First-principles data

When monoclinic Li6ZnGa2 (C2/m) is calculated with AM05, the density of states within about 0.4 eV of the Fermi level is 0.362 states/eV per atom.

We ran DFT-PBE on Mg_Ti in monoclinic TiNbGe4 (C2) (on 1 of 5 sublattice sites) and found that its substitution energy is 1.64 eV.

When the (010) surface of CuAl3 (R-3m) (5.6 Å film) is calculated with DFT (r2SCAN), the work function is 4.31 eV.

When a (010) slab of monoclinic ordered Hf0.5Zr0.5O2 (P2_1/m) (3.6 Å thick film) is calculated with DFT-PBE, the computed smallest direct gap is 3.679 eV.

When Fe_W in cubic W (Im-3m) (on 1 of 32 sublattice sites) is calculated with DFT-PBEsol, the substitution energy is 0.78 eV.

We ran PET-OMAD-S (machine-learned potential) on neutral Al_Sb (site 2 of 6) in trigonal InAl2Sb3 (P3m1) (36-atom host supercell, chemical potentials taken from the elemental phases) and found that its formation energy is 1.78 eV.

When a (11-20) slab of V2AlC MAX phase (7.2 Å thick film) is calculated with DFT (r2SCAN), the density of states within about 0.2 eV of the Fermi level is 0.624 states/eV per atom.

We ran DFT (r2SCAN) on a (11-20) slab of rhombohedral ordered AlP0.75As0.25 (R3m) (9.8 Å thick film) and found that its electron affinity is 4.60 eV.

When a neutral Si vacancy in SnSi3C4 (P-43m) (32-atom cell, from the pure elements) is calculated with SevenNet-0 (machine-learned potential), the formation energy is 7.92 eV.

When a free-standing 2D crystal of rhombohedral SnBiSbTe4 (R3m) (2 ML) is calculated with hybrid DFT (HSE06) (remark: doubtful), the ionization potential is 4.94 eV.

When Sn3CdZnSe5 (Cm) is calculated with DFT-PBE, the volume is 26.1 Å³/atom.

When neutral v_Na in trigonal Cs2NaCl3 (P-3m1) (24-atom host supercell, chemical potentials taken from the elemental phases) is calculated with DFT-PBE (remark: doubtful: it includes the strain energy of another functional's geometry), the formation energy is 4.87 eV.

When a (010) slab of orthorhombic HfMoAs2 (Imm2) (5.3 Å thick film) is calculated with DFT-PBEsol, the surface energy is 2.22 J/m2.

We ran DFT-PBE on a neutral Ru vacancy in ZrRuO4 (Cmmm) (24-atom cell) (remark: doubtful: the moment doesn't fit the electron count, so bands are partly filled on this k-mesh) and found that its net spin moment of the cell is 0.933 μB and its largest spin moment on one atom is 1.114 μB.

We ran DFT (LDA) on neutral v_Ge in monoclinic ordered Si0.5Ge0.5 (C2/c) (32-site supercell, μ_Ge at the Ge-rich limit) (remark: doubtful: it includes the strain energy of another functional's geometry) and found that its formation energy is 1.70 eV.

We ran DFT-PBE on the (110) surface of RhPd (P4/mmm) (5.8 Å film) (remark: doubtful: it includes the strain energy of another functional's geometry) and found that its surface energy is 1.97 J/m2.